Within r2SCAN+rVV10, an antimony-on-tellurium substitution (Sb<sub>Te</sub>) in a sheet of HfS<sub>2</sub>Te<sub>2</sub>Zr (8.33% Sb) is found to have a computed highest occupied to lowest unoccupied eigenvalue gap of 0.000 eV. Within HSE06, Al<sub>5</sub>As<sub>4</sub>GaIn<sub>2</sub>Sb<sub>4</sub> (P1) is found to have a V/N of 28 A^3/atom. Within PET-OMAD-S (machine-learned potential), Ge<sub>3</sub>Pt<sub>2</sub>W (Pmc2<sub>1</sub>) is found to have a VRH shear modulus G of 77.82 GPa, an isotropic Young's modulus in the Voigt–Reuss–Hill (VRH) scheme of 204.9 GPa, a VRH Poisson's ratio of 0.316, a longitudinal sound velocity v<sub>l</sub> (polycrystalline) of 4.556 km/s, a polycrystalline transverse sound velocity of 2.362 km/s and a Debye temperature from elastic constants of 314.3 K. Within r2SCAN+D3(BJ), the Ag<sub>3</sub>Y<sub>4</sub>Zn (110) surface (P4/mmm) (10.1 Å film) is found to have an electron work function of 3.4 eV. Within LDA, Al<sub>3</sub>IrPd<sub>2</sub>Y<sub>3</sub> (P-62m) (remark: doubtful: it includes the strain energy of another functional's geometry) is found to have a ΔH<sub>f</sub> of -0.9 eV per atom. Within GAM, SrAgTaS4 (P21/m) is found to have a V/N of 28 A^3/atom. KO<sub>4</sub>Rb<sub>2</sub>Tc (I-4) was studied in WC (remark: doubtful), where its hole conductivity effective mass (directional harmonic mean) equals 5.309 m_0. Within r2SCAN+SOC, CuNpOP (P4/nmm) is found to have a density of states N(E) averaged over approximately E<sub>F</sub> ± 0.2 eV of 1.207 states/eV per atom, a largest single-site spin moment (m<sub>max</sub>) of 3.159 Bohr magnetons and a largest single-atom μ<sub>orb</sub> (magnitude) of 2.627 Bohr magnetons. Within PET-OMat-S (machine-learned potential), Mn5Fe2 (C2/c) is found to have a lowest zone-center optical phonon frequency (negative if imaginary) of 137.1 cm⁻¹. Within HSEsol, the BiNiTe (110) surface (Pmn2<sub>1</sub>) (12.7 Å film) is found to have a computed energy gap of 0.0 eV. A neutral magnesium antisite on the zinc site (Mg<sub>Zn</sub>) (site 1 of 3) in MgSSe<sub>3</sub>Zn<sub>3</sub> (Cm) (32-atom cell, from the pure elements) was studied in PBEsol, where its E<sub>f</sub> equals -1.1 eV. CsVCl6 (C2/m) was studied in HSE06, where its unit-cell parameter a equals 10.87 Å, its b equals 7.376 Å, its lattice parameter c equals 8.167 Å, its ρ equals 2.456 g/cm^3, its mean nearest-neighbor separation equals 2.427 Å and its β (conventional cell) equals 125.0 deg.